Simulation summary

Compound & System & Theory & Remark & ¹⁷O C_Q [MHz] \\
\hline
amorphous multicomponent oxide with In, Ga and Zn cations in a mole ratio of 3:2:1 & O atom (bonded to 3 In and 1 Ga at 1.92 to 2.40 Å), defect-free, quenched sample 6 & LAK on r2SCAN geometries & such values missed their lab check; a learned potential made the glass & 3.14 \\
amorphous oxide of Ga and Zn in the atomic ratio 1:1 & O atom (bonded to 1 Ga and 2 Zn; 2.83 Å from the defect) at an O vacancy holding one H (charge +1; as H on metal; the missing O was bonded to 2 Ga and 1 Zn; nearest metals Ga at 1.8 Å, Ga at 1.9 Å, Zn at 2.6 Å, Zn at 2.9 Å and Ga at 3.3 Å) & LAK on r2SCAN geometries & such values missed their lab check; a learned potential made the glass; the sign means little, as η is near 1 & -3.50 \\
amorphous oxide of In and Ga in the atomic ratio 2:1 & O atom (bonded to 3 In and 1 Ga; 2.68 Å from the defect) at an O vacancy holding one H (charge -1; as H on metal; the missing O was bonded to 2 In and 1 Ga; nearest metals Ga at 1.6 Å, In at 1.9 Å, In at 2.4 Å, In at 3.1 Å and Ga at 3.1 Å) & LAK on r2SCAN geometries & such values missed their lab check; a learned potential made the glass; metals trap two of the electrons, and in HSE06 such forms are almost never as stable as charge +1 & 1.83 \\
amorphous multicomponent oxide with In, Ga and Zn cations in a mole ratio of 5:1:6 & O atom (bonded to 2 In and 2 Zn; 3.60 Å from the defect) at interstitial H (charge +1; as a hydroxyl; nearest metals Zn at 2.2 Å, In at 2.5 Å, Zn at 2.5 Å, In at 2.5 Å and In at 2.6 Å) & HSE06 on r2SCAN geometries & such values missed their lab check; a learned potential made the glass & 3.43 \\